Relaxed structures from a DFT study of the aqueous cleavage of the Mo-O bond of MoO2(OH)-OMoO2OH (a cluster model of MoO3) by oxalic acid; 3 further explicit waters

They can include metastable forms and fragments. Learned potentials proposed many of the starting structures.

The reactants' complex (2 C, 10 H, 2 Mo and 14 O atoms, singlet), relaxed in B3LYP-D4 in a continuum of water:
28
pbc="F F F"
O 0.194 -3.847 -1.328
Mo 0.044 -2.23 -0.764
O 1.558 -1.722 -0.139
O -1.164 -2.174 0.536
O -0.475 -1.095 -2.218
Mo -0.098 0.525 -3.036
O -0.136 0.36 -4.726
O -1.289 1.674 -2.568
O 1.583 1.114 -2.551
O 1.98 1.768 -0.027
C 1.521 1.147 0.948
O 0.318 1.079 1.321
C 2.558 0.376 1.816
O 3.793 0.443 1.348
O 2.273 -0.223 2.829
O -3.221 -0.343 0.297
O -0.683 -0.861 2.61
O -1.815 1.739 0.042
H -0.893 -1.48 1.788
H 1.71 1.443 -1.61
H -0.016 -1.308 3.163
H 3.783 0.99 0.532
H -2.417 0.889 0.151
H -3.767 -0.492 -0.492
H -2.575 -1.087 0.316
H -0.217 -0.038 2.194
H -1.623 1.813 -0.936
H -0.927 1.541 0.505

The products' complex (2 C, 10 H, 2 Mo and 14 O atoms, singlet), relaxed in B3LYP-D4 in a continuum of water:
28
pbc="F F F"
O 0.311 -2.707 0.223
Mo -1.28 -2.193 0.52
O -2.237 -3.548 0.913
O -1.349 -1.034 1.954
O -1.977 -1.35 -1.022
Mo 1.245 0.215 -2.08
O 2.24 0.937 -3.243
O -0.047 -0.588 -2.854
O 0.214 1.713 -1.427
O 2.375 -1.466 -1.868
C 2.908 -1.815 -0.731
O 3.597 -2.798 -0.542
C 2.569 -0.797 0.384
O 1.826 0.18 -0.069
O 2.961 -0.916 1.527
O -2.202 2.191 1.602
O 0.237 1.039 2.048
O -2.246 1.338 -0.759
H -0.684 -0.274 2.05
H 0.652 2.381 -0.871
H -1.285 1.933 1.863
H -1.344 -1.188 -1.767
H -2.294 1.687 0.231
H 0.844 0.893 1.287
H -2.222 3.162 1.619
H 0.802 1.136 2.83
H -2.322 0.345 -0.757
H -1.29 1.524 -1.062

An intermediate (2 C, 10 H, 2 Mo and 14 O atoms, singlet), relaxed in B3LYP-D4 in a continuum of water:
28
pbc="F F F"
O -1.064 4.733 0.069
Mo -1.03 3.037 -0.081
O -0.572 2.359 1.585
O -2.587 2.519 -0.531
O 0.201 2.635 -1.443
Mo 0.776 1.006 -2.244
O 1.421 -1.011 -2.241
O 2.093 1.488 -3.199
O -0.474 0.677 -3.34
O -0.327 -1.993 -0.592
C -0.707 -0.922 -0.095
O -0.433 0.243 -0.515
C -1.579 -0.972 1.186
O -1.624 -0.037 1.976
O -2.214 -2.097 1.329
O 2.242 1.079 -0.44
O 3.816 -1.073 -1.082
O -3.694 -2.212 3.436
H -0.913 1.431 1.766
H -3.411 -1.583 4.121
H 0.797 -1.572 -1.68
H 2.346 -1.154 -1.888
H 4.018 -1.807 -0.48
H 1.804 1.001 0.424
H 2.933 0.377 -0.468
H 4.612 -0.95 -1.624
H -3.65 -3.084 3.864
H -2.781 -2.118 2.185

An intermediate (2 C, 10 H, 2 Mo and 14 O atoms, singlet), relaxed in B3LYP-D4 in a continuum of water:
28
pbc="F F F"
O -1.402 -1.607 -0.614
Mo 0.189 -2.175 -1.125
O 0.514 -1.561 -2.68
O 0.242 -4.056 -1.082
O 1.372 -1.52 0.003
Mo 2.374 0.193 0.983
O 2.842 1.677 1.664
O 3.705 -0.832 1.268
O 1.052 -0.286 2.358
O 0.65 1.161 -0.043
C 0.78 1.453 -1.27
O -0.123 1.85 -2.027
C 2.211 1.209 -1.817
O 2.973 0.607 -0.953
O 2.547 1.544 -2.94
O -2.587 1.586 1.301
O -2.303 0.793 -1.194
O -1.395 -0.703 1.851
H 0.483 -4.564 -1.878
H 1.075 0.282 3.146
H -2 -0.162 -1.044
H -1.44 -1.128 0.936
H -2.08 2.389 1.512
H -2.491 1.163 -0.273
H -3.48 1.732 1.656
H -1.477 1.301 -1.546
H -1.842 0.194 1.752
H -0.389 -0.539 2.055

An intermediate (2 C, 10 H, 2 Mo and 14 O atoms, singlet), relaxed in B3LYP-D4 in a continuum of water:
28
pbc="F F F"
O 0.933 2.569 1.12
Mo 1.86 1.134 1.356
O 3.34 1.539 2.106
O 0.946 -0.033 2.471
O 2.228 0.368 -0.252
Mo 1.635 -0.003 -2.117
O 1.136 1.563 -2.543
O 3.21 -0.207 -2.73
O 0.637 -1.002 -3.413
O -0.262 -0.43 -0.907
C -0.428 -1.516 -0.278
O -1.388 -1.869 0.414
C 0.767 -2.49 -0.416
O 0.693 -3.622 0.224
O 1.731 -2.184 -1.104
O -1.721 0.052 2.329
O -2.201 1.447 -1.243
O -1.722 2.316 1.062
H -0.057 -0.022 2.484
H 0.93 -1.907 -3.614
H -1.957 2.031 0.078
H -0.158 -3.669 0.711
H -2.281 -0.146 3.096
H -1.86 -0.671 1.672
H -1.927 2.045 -1.957
H -1.529 0.722 -1.23
H -0.741 2.518 1.064
H -1.812 1.467 1.616

An intermediate (2 C, 10 H, 2 Mo and 14 O atoms, singlet), relaxed in B3LYP-D4 in a continuum of water:
28
pbc="F F F"
O 3.489 -1.492 0.238
Mo 2.031 -1.103 -0.541
O 2.383 -1.237 -2.197
O 1.553 -3.244 -0.409
O 1.886 0.729 -0.286
Mo 1.01 2.382 0.102
O 1.838 2.857 1.507
O 1.585 3.415 -1.125
O -0.473 1.566 -1.577
O -0.687 3.51 0.412
C -1.789 3 0.88
O -2.832 3.608 1.043
C -1.647 1.493 1.23
O -0.435 1.084 1.099
O -2.608 0.813 1.573
O 0.861 -1.191 1.4
O -0.155 -1.16 -1.199
O -2.028 -1.756 0.531
H 0.631 -3.512 -0.573
H -0.449 0.581 -1.575
H -0.321 -1.656 -2.017
H 1.833 -3.693 0.408
H 0.314 -1.982 1.543
H 0.238 -0.416 1.441
H -0.203 1.837 -2.468
H -0.89 -1.407 -0.547
H -2.838 -2.105 0.13
H -2.298 -0.922 0.977

An intermediate (2 C, 10 H, 2 Mo and 14 O atoms, singlet), relaxed in B3LYP-D4 in a continuum of water:
28
pbc="F F F"
O -1.851 -1.797 -1.45
Mo -0.181 -2.205 -1.316
O 0.15 -3.541 -2.326
O 0.218 -2.688 0.43
O 0.838 -0.798 -1.871
Mo 0.915 1.179 -2.015
O 2.002 1.231 -3.323
O -0.638 1.431 -2.653
O 1.361 2.913 -1.319
O 0.468 0.897 0.13
C 1.237 0.578 1.098
O 0.901 0.409 2.269
C 2.734 0.378 0.738
O 2.945 0.574 -0.562
O 3.581 0.08 1.541
O -2.929 -0.532 0.64
O -1.153 -1.385 2.318
O -2.1 1.835 0.461
H -0.288 -2.266 1.187
H 0.882 3.208 -0.527
H -0.516 -0.65 2.487
H 3.88 0.454 -0.821
H -2.664 0.477 0.536
H -2.626 -0.989 -0.197
H -2.314 -0.891 1.369
H -1.37 -1.78 3.178
H -2.341 2.266 -0.375
H -1.143 1.613 0.373

An intermediate (2 C, 10 H, 2 Mo and 14 O atoms, singlet), relaxed in B3LYP-D4 in a continuum of water:
28
pbc="F F F"
O 3.058 -2.289 -0.735
Mo 1.413 -2.105 -1.129
O 0.573 -3.066 -0.002
O 1.409 -3.219 -2.691
O 1.106 -0.371 -0.253
Mo 0.398 1.312 -0.18
O 1.539 2.201 0.725
O 0.571 1.833 -1.796
O -1.013 2.984 0.289
O -1.549 0.45 -0.335
C -2.277 -0.012 0.632
O -3.366 -0.545 0.51
C -1.643 0.141 2.039
O -0.448 0.694 1.957
O -2.19 -0.214 3.057
O 0.838 1.082 4.054
O 1.964 -0.544 -2.81
O -0.695 -1.544 -2.091
H -0.608 3.868 0.308
H -1.799 3.05 -0.28
H 1.753 -0.867 -3.701
H 0.065 0.851 2.874
H 0.561 -3.465 -3.095
H 0.799 2.017 4.318
H 0.477 0.587 4.809
H 1.542 0.334 -2.74
H -1.3 -2.3 -2.157
H -1.18 -0.864 -1.578

An intermediate (2 C, 10 H, 2 Mo and 14 O atoms, singlet), relaxed in B3LYP-D4 in a continuum of water:
28
pbc="F F F"
O -1.023 4.731 0.224
Mo -1.013 3.039 0.028
O -0.564 2.295 1.667
O -2.577 2.549 -0.435
O 0.203 2.64 -1.344
Mo 0.753 1.026 -2.197
O 1.408 -0.988 -2.27
O 2.048 1.529 -3.169
O -0.524 0.73 -3.272
O -0.284 -2.032 -0.597
C -0.667 -0.974 -0.075
O -0.411 0.202 -0.475
C -1.523 -1.053 1.216
O -1.592 -0.117 2.003
O -2.119 -2.198 1.367
O 2.262 1.05 -0.428
O 3.844 -1.055 -1.197
O -3.572 -2.409 3.486
H -0.903 1.359 1.812
H -4.478 -2.099 3.325
H 0.809 -1.571 -1.704
H 2.346 -1.133 -1.955
H 4.073 -1.803 -0.621
H 1.85 0.922 0.442
H 2.965 0.364 -0.509
H 4.62 -0.912 -1.762
H -3.248 -1.858 4.218
H -2.686 -2.233 2.222

The products' complex (2 C, 10 H, 2 Mo and 14 O atoms, singlet), relaxed in B3LYP-D4 in a continuum of water:
28
pbc="F F F"
O -3.111 -2.683 1.578
Mo -1.623 -1.882 1.481
O -1.18 -1.791 -0.168
O -1.837 -0.12 2.161
O -0.428 -2.902 2.455
Mo 1.278 1.468 0.352
O 1.6 2.331 1.773
O 1.511 2.562 -0.922
O -0.748 1.612 0.525
O 3.063 0.535 0.175
C 3.302 -0.646 0.683
O 4.366 -1.227 0.632
C 2.048 -1.247 1.374
O 1.04 -0.459 1.361
O 2.077 -2.38 1.86
O 0.689 -0.046 -1.257
O -0.416 1.056 -3.485
O -2.237 1.627 -1.512
H -2.626 0.11 2.684
H -1.346 1.591 -0.33
H 0.036 -0.714 -0.949
H 0.563 -2.786 2.28
H -2.881 0.902 -1.46
H -0.647 0.474 -4.227
H 0.334 0.335 -2.098
H 0.037 1.818 -3.882
H -1.677 1.426 -2.3
H -1.187 1.036 1.219

The reactants' complex (2 C, 10 H, 2 Mo and 14 O atoms, singlet), relaxed in B3LYP-D4 in a continuum of water:
28
pbc="F F F"
O 0.085 -1.876 -2.331
Mo 1.437 -1.729 -1.288
O 2.769 -1.521 -2.318
O 1.777 -3.552 -0.81
O 1.137 0.129 -0.756
Mo 1.707 1.799 -0.268
O 3.34 2.024 -0.717
O 0.739 2.951 -1.074
O 1.569 2.02 1.584
O -2.46 1.059 -0.342
C -1.84 1.176 0.787
O -1.24 0.306 1.399
C -1.857 2.606 1.373
O -0.978 2.989 2.119
O -2.895 3.315 0.991
O 2.862 -1.448 0.58
O -2.458 -1.243 -1.397
O -0.012 -1.962 0.543
H 1.153 -4.019 -0.23
H 0.689 2.322 1.923
H -3.062 -1.24 -2.157
H -2.87 4.208 1.392
H 2.533 -0.854 1.274
H -1.577 -1.491 -1.76
H 3.067 -2.285 1.028
H -2.421 0.097 -0.748
H -0.502 -1.142 0.793
H -0.694 -2.639 0.408

An intermediate (2 C, 10 H, 2 Mo and 14 O atoms, singlet), relaxed in B3LYP-D4 in a continuum of water:
28
pbc="F F F"
O 3.066 -2.277 -0.734
Mo 1.419 -2.101 -1.124
O 0.586 -3.062 0.011
O 1.414 -3.221 -2.68
O 1.106 -0.365 -0.253
Mo 0.397 1.318 -0.187
O 1.538 2.21 0.715
O 0.571 1.833 -1.804
O -1.013 2.992 0.277
O -1.55 0.456 -0.339
C -2.281 0.003 0.629
O -3.373 -0.525 0.509
C -1.646 0.157 2.036
O -0.449 0.706 1.953
O -2.194 -0.195 3.055
O 0.845 1.077 4.048
O 1.958 -0.546 -2.812
O -0.696 -1.553 -2.081
H -0.608 3.876 0.294
H -1.798 3.057 -0.294
H 1.745 -0.872 -3.701
H 0.067 0.856 2.87
H 0.566 -3.47 -3.083
H 0.734 1.987 4.373
H 0.542 0.507 4.775
H 1.536 0.332 -2.745
H -1.298 -2.311 -2.136
H -1.18 -0.87 -1.571

A reactant or product on its own (2 C, 2 H, 1 Mo and 7 O atoms, singlet), relaxed in B3LYP-D4 in a continuum of water:
12
pbc="F F F"
O -0.77 1.019 2.465
C -1.535 0.591 1.635
O -2.84 0.524 1.82
C -1.076 0.07 0.247
O -1.885 -0.343 -0.553
O 0.222 0.146 0.083
Mo 1.516 -0.36 -1.278
O 1.706 0.927 -2.352
O 0.942 -1.679 -2.161
O 3.132 -0.842 -0.497
H -3.28 0.149 1.029
H 3.869 -0.203 -0.438
